Calculated properties

r²SCAN+rVV10 gives Sr2AuAs (Amm2) a density of states at the Fermi energy of 0.076 per eV per atom. r²SCAN+rVV10 predicts that AuNb2S4 (P3m1) has a density of states at the Fermi energy of 0.38 per eV per atom. DFT (r2SCAN) gives TlCu6O8I (Fm-3m) a density of states at the Fermi energy of 0.25 per eV per atom. DFT (r2SCAN) predicts that CaEuPd4Tl2 (P-6m2) has a density of states at the Fermi energy of 0.54 per eV per atom. DFT (r2SCAN) gives La2AuSn (P21/m) a density of states at the Fermi energy of 0.85 per eV per atom. DFT (r2SCAN) gives BaSr2Au2 (P21/m) a density of states at the Fermi energy of 0.64 per eV per atom. DFT (r2SCAN) gives ScNiPd (C2/m) a density of states at the Fermi energy of 0.40 per eV per atom. r²SCAN+rVV10 gives V3(P2S6)2 (C2) a density of states at the Fermi energy of 0.26 per eV per atom. r²SCAN+rVV10 gives Sr4P (Pm-3m) a density of states at the Fermi energy of 0.61 per eV per atom. DFT (r2SCAN) predicts that ZnIn3 (Pnma) has a density of states at the Fermi energy of 0.42 per eV per atom. DFT (r2SCAN) predicts that Pd6In2B (Fm-3m) has a density of states at the Fermi energy of 0.38 per eV per atom. r²SCAN+rVV10 gives Gd6NiTe2 (P-62m) a density of states at the Fermi energy of 0.65 per eV per atom. DFT (r2SCAN) predicts that Fe5Co (C2/m) has a density of states at the Fermi energy of 0.50 per eV per atom. DFT (r2SCAN) gives Ti2Cr3Mn (R-3m) a density of states at the Fermi energy of 0.43 per eV per atom. DFT (r2SCAN) gives Ti5Si2Te (I4/mcm) a density of states at the Fermi energy of 0.68 per eV per atom. r²SCAN+rVV10 predicts that Cs2Ag2VTe4 (C222) has a density of states at the Fermi energy of 0.23 per eV per atom. r²SCAN+rVV10 gives Mn2PaSe6 (C2/m) a density of states at the Fermi energy of 0.47 per eV per atom. DFT (r2SCAN) predicts that Ti4Rh3Ir (P4/mmm) has a density of states at the Fermi energy of 1.12 per eV per atom. DFT (r2SCAN) predicts that CuIr5S8 (F-43m) has a density of states at the Fermi energy of 0.40 per eV per atom. DFT (r2SCAN) predicts that YScCu2As4 (P4mm) has a density of states at the Fermi energy of 0.21 per eV per atom. DFT (r2SCAN) predicts that LaAl8 (I4/mmm) has a density of states at the Fermi energy of 0.45 per eV per atom. DFT (r2SCAN) gives SrCoRhAs2 (I-4m2) a density of states at the Fermi energy of 0.43 per eV per atom. DFT (r2SCAN) gives ZrFe4Ga (F-43m) a density of states at the Fermi energy of 0.92 per eV per atom. r²SCAN+rVV10 predicts that Sr4BiSbN (Cmcm) has a density of states at the Fermi energy of 0.52 per eV per atom. DFT (r2SCAN) gives NiSnP (P21/c) a density of states at the Fermi energy of 0.15 per eV per atom. DFT (r2SCAN) gives Ba2Pd4GeSb3 (P-4m2) a density of states at the Fermi energy of 0.52 per eV per atom. DFT (r2SCAN) predicts that Sr3GaSn3 (C2/m) has a density of states at the Fermi energy of 0.27 per eV per atom. DFT (r2SCAN) gives Zr4RuIr3 (I4/mmm) a density of states at the Fermi energy of 0.59 per eV per atom. DFT (r2SCAN) predicts that Sr4PdAu2 (Cm) has a density of states at the Fermi energy of 0.56 per eV per atom. DFT (r2SCAN) predicts that ScTi2Ir9 (P4/mmm) has a density of states at the Fermi energy of 0.90 per eV per atom. DFT (r2SCAN) gives palladseite (Pd17Se15) a density of states at the Fermi energy of 0.43 per eV per atom. DFT (r2SCAN) gives westerveldite (FeAs) a density of states at the Fermi energy of 0.075 per eV per atom.